First-principles data

With PBEsol on HSE06 geometries, we obtain for the vacancy–Ge complex (VGa–GeGa) in wurtzite GaN (P63mc) (charge 0, spin 1, about C1 symmetry, nucleus: Ga with 4 N at 1.92 to 1.97 Å, 4.76 Å from the atom with the most spin) a ⁶⁹Ga quadrupole coupling constant of -14.1 MHz and a Voronoi spin population of the atom of -0.001 electrons.